Calculated properties

surface dissociation step CH3CHCHC(CH3)O* + * → CH3CCHC(CH3)O* + H* on Al/Ir-terminated IrAl(110) by harmonic transition-state theory on optB88-vdW//rev-vdW-DF2 (remark: the same calculation in rev-vdW-DF2 missed its lab check on barriers) → log10 of the forward rate constant in s⁻¹ (200 °C) 4.9, log10 of the forward rate constant in s⁻¹ (300 °C) 6.4, log10 of the forward rate constant in s⁻¹ (400 °C) 7.5, log10 of the backward rate constant in s⁻¹ (300 °C, per site at unit coverages) 3.7, log10 of the reaction probability per collision from the gas (300 °C) 0.0
methylated a-SiO2 (SiOCH model) with 2.8 Si-CH3 and 1.4 OH per nm², bis(tert-butylimido)bis(dimethylamido)molybdenum adsorbed, 1.45 nm² cell by transition-state theory on HSE06-D3(BJ)//r2SCAN+rVV10 (remark: not checked against measurements; one patch of a glass that a learned potential made; the slab may have a lower form) → Arrhenius activation energy of molecular desorption (250 °C) 1.05 eV, log10 of the rate constant of molecular desorption in s⁻¹ (150 °C) 7.6, log10 of the rate constant of molecular desorption in s⁻¹ (250 °C) 10.0, log10 of the rate constant of molecular desorption in s⁻¹ (350 °C) 11.6, log10 of the rate constant of molecular desorption in s⁻¹ (450 °C) 12.8
Rh(acac)(CO)2 adsorbed on Rh(111) precovered with 1.3 acac per nm², 1.57 nm² cell, acac: acetylacetonate by rev-vdW-DF2 → net Bader charge on the adsorbate -0.51 e, work function change on adsorption -0.16 eV, highest harmonic wavenumber of the adsorbate 3046 cm-1
GaN (P63mc), wurtzite structure, in shear on (10-10) along [0001], other stresses relaxed by DFT-r2SCAN (remark: not checked against measurements; in r2SCAN an instability sets in before the peak; the crystal gives way abruptly) → engineering shear strain at the peak stress 36.8 %
gaseous BF2(py), name: difluoro(pyridine)boron by ωB97M-V//ωB97X-D3(BJ) (remark: not checked against measurements) → adiabatic electron affinity 0.45 eV
the first transition state in the aqueous cleavage of the Si-O bond of Si(OSiH3)F2-OSiH3 (a cluster model of SiO2) by H3PO4 with H3O⁺, 3 further explicit waters, etchant at 1 mol/L, its parts already together, associative path; at this point: Si-O forms by ωB97M-V/SMD//B3LYP-D4 → Si-O Wiberg bond order (bond to the leaving group) 0.75, intrinsic atomic orbital charge on the central Si 2.00 e, intrinsic atomic orbital charge on the leaving O -1.01 e, Si-O Wiberg bond order (forming bond) 0.21
Mo(110), with half a layer of O in threefold hollows (2×1), tricarbonyl(2,3-dimethylbutadiene)ruthenium adsorbed, 1.12 nm² cell by r2SCAN+rVV10 (remark: not checked against measurements; includes a rearrangement of the surface) → molecular adsorption energy (negative if bound) -2.36 eV
zinc-blende SiC, carbon-site nickel (Ni(C)) by DFT-r2SCAN → unpaired electrons (charge +2) 0.0, unpaired electrons (charge +1) 1, unpaired electrons (charge 0) 0.0
TiN(111), with a full layer of O in the places of the next N, and H on one O in three, carrying the product of Mo(CO)6 → Mo(CO)5* + CO, reaction Mo(CO)5* + H2 → Mo(CO)5(H2) (which leaves the surface), 0.93 nm² cell by r2SCAN+rVV10 (remark: not checked against measurements; the precursor's own reaction is doubtful) → activation barrier (from the adsorbed state) 0.89 eV, transition-state energy (relative to the separated reactants) 0.78 eV, reaction energy (from the separated reactants to the adsorbed products) 0.14 eV
InGaZnO4 (amorphous, quench rate = 3 K/ps), O atom (bonded to 1 In, 2 Ga and 1 Zn; 3.64 Å from the defect) at an O vacancy holding one H (charge +1; as H on metal; the missing O was bonded to 3 In; nearest metals In at 1.9 Å, In at 2.2 Å, In at 2.3 Å, Ga at 2.9 Å and Ga at 3.5 Å) by LAK on r2SCAN geometries (remark: such values missed their lab check; a learned potential made the glass) → quadrupole coupling C_Q of ¹⁷O -1.99 MHz
tetragonal (P42/nmc) Hf0.5Zr0.5O2 with Ti on 6.25% of the cation sites, clamped to the polar phase's (001) plane at -3% biaxial strain, in its own lowest orientation, one quasi-random Hf15Zr15Ti2O64 cell by r2SCAN+rVV10 → effective coordination number of O 3.1, mean bond length of O 2.098 Å
non-polar orthorhombic (Pbcn) Hf0.5Zr0.5O2 with Ce on 6.25% of the cation sites, clamped to the polar phase's (001) plane at -3% biaxial strain, in its own lowest orientation, one quasi-random Hf15Zr15Ce2O64 cell by r2SCAN+rVV10 → volume per cation site 36.30 Å³, mean in-plane stress (positive if tensile) -6.7 GPa
a-GaZnO (Ga:Zn = 1:2), Zn atom (with a share of the trapped electrons; neighbours O at 1.97, 2.02 and 2.18 Å; nearest metal Zn at 2.45 Å; 1.6 Å from the defect) at an O vacancy holding one H (charge -1; as H on metal; the missing O was bonded to 1 Ga and 3 Zn; nearest metals Zn at 1.5 Å, Zn at 1.6 Å, Zn at 1.8 Å, Zn at 2.0 Å and Zn at 3.3 Å) by r2SCAN ΔSCF (remark: not checked against measurements; a learned potential made the glass; metals trap two of the electrons, and in HSE06 such forms are almost never as stable as charge +1; without the cell's charged background, about 0.2 eV higher per unit of positive charge) → core-level Zn 2p binding-energy shift (relative to its element's mean in the defect-free film) 0.25 eV
monoclinic Ga2O3, oxygen-site nitrogen (N(O)), on the O site with 3 Ga neighbours at a mean 1.87 Å, net spin 1 μB at charge 0 and 0 μB at charge -1, in a metastable form at charge -1 by HISS (remark: the host also self-traps holes; such barriers missed their lab check, and real ones can be far lower) → classical capture barrier from the configuration-coordinate curves (hole capture at charge -1) 1.54 eV, Marcus capture barrier (hole capture at charge -1) 1.33 eV
O vacancy near the interface of monoclinic HfO2(001) on amorphous SiO2, 5.9 Å into the monoclinic HfO2 from interface 1, total charge 0, reaction: among the atoms of the O vacancy + H2, a step that breaks Hf-H, Hf-H and Hf-H and forms Hf-H and Hf-H by HISS (remark: one path at one site in one model; not checked against measurements) → reaction energy (final less initial state) 0.12 eV
Al3V (I4/mmm), Cl on Al's site, the 2b Al site, D022 structure by PBEsol + defect scattering theory (remark: not checked against measurements; only the initial slope, as a whole at.% may add far less; it's magnetic in only some functionals) → residual resistivity in the dilute limit (averaged over directions) 383 μΩ cm per at.%
gaseous GeMe2F2, name: difluorodimethylgermane by PBE0-D3(BJ)//ωB97X-D3(BJ) (remark: not checked against measurements) → vertical ionization energy 11.08 eV, adiabatic ionization energy 10.40 eV
neutral Lu atom interacting with a neutral Pt atom in vacuum, lowest electronic state found, head-on collision, by centre-of-mass energy by scalar-relativistic ωB97M-V (remark: not checked against measurements) → distance of closest approach (at 300 eV) 0.984 Å, distance of closest approach (at 1000 eV) 0.760 Å, distance of closest approach (at 3000 eV) 0.579 Å
the gas-phase ion-pair formation e⁻ + GeCl(OH)2 → GeCl(OH)⁺ + OH⁻ + e⁻ by CCSD(T)//ωB97X-D3(BJ) (remark: not checked against measurements) → thermochemical threshold energy at 0 K 10.37 eV
unsupported 6-cation-layer ZrO2 (101) slab cleaved from the tetragonal P42/nmc phase, indexed on a 3.6 × 3.6 × 5.2 Å cell, bare, doped with 1 Ti for Zr per 45 Å² cell, dopants in the second cation layer by r2SCAN+rVV10 (remark: not checked against measurements; the k-mesh can miss a band edge) → ionisation energy (face near the dopants) 7.12 eV, ionisation energy (far face) 7.12 eV, electron affinity (face near the dopants) 3.62 eV, electron affinity (far face) 3.62 eV, computed band gap (counting any surface states) 3.50 eV
the reaction CHCHCHCO* → CHCHCHC* + O* on Cu(111) by harmonic transition-state theory on RPBE//rev-vdW-DF2 → log10 of the forward rate constant in s⁻¹ (200 °C) -4.5, log10 of the forward rate constant in s⁻¹ (300 °C) -1.4, log10 of the forward rate constant in s⁻¹ (400 °C) 0.7, log10 of the backward rate constant in s⁻¹ (300 °C, per site at unit coverages) 5.7
TaB2 (P6/mmm), aluminum diffusing by the vacancy mechanism, on Ta's site, paired with a vacancy of Ta by DFT-r2SCAN → Bader charge of Al (in the lowest state) 2.45 e, magnetic moment of Al (in the lowest state) 0.0 μB, relaxation volume (in the lowest state) -6.4 Å³, shortest Al-B distance (in the lowest state) 2.40 Å, shortest Al-Ta distance (in the lowest state) 3.09 Å
pristine Ru(0001), reaction Hf(NMe2)4 → C8H23HfN4* + H* (by C-H scission; Hf(NMe2)4 = tetrakis(dimethylamido)hafnium) at a full inhibitor layer of 1,2,4-triazole (bound by triazole → C2H3N3*; 3.8 per nm²), less one molecule per cell,, 1.57 nm² cell by rev-vdW-DF2//r2SCAN+rVV10 (remark: not checked against measurements; an unconfirmed saddle) → transition-state energy (relative to the separated reactants) -0.26 eV, activation barrier (from the adsorbed state) 0.54 eV, shift of the transition-state energy by the inhibitor (inhibited less uninhibited surface, each at its best site) 2.58 eV
the gas-phase reaction Ga(NMe2)2(OH) → Ga(NMe2)2 + OH by a collision-limit estimate on ωB97M-V//PBE0-D3(BJ) (remark: not checked against measurements) → log10 of an upper bound on the high-pressure rate constant in s⁻¹ (200 °C) -30.2, log10 of an upper bound on the high-pressure rate constant in s⁻¹ (300 °C) -21.8, log10 of an upper bound on the high-pressure rate constant in s⁻¹ (400 °C) -15.9